Calculated properties

- WCl6/CH3OH thermal ALD process for W on W(110), doses: 10 Pa for 2 s then 100 Pa for 10 s, with 5 s purges: a mean-field microkinetic model on rev-vdW-DF2 (worse than guessing on published processes) (remark: this model missed its lab check; saturation is unsure, as dense layers rebuild the surface; no growth of W, with solid WCl3 favoured; that may be false, as this functional puts deposition too far uphill) net W growth per cycle at 200 °C 0.00 atoms/nm²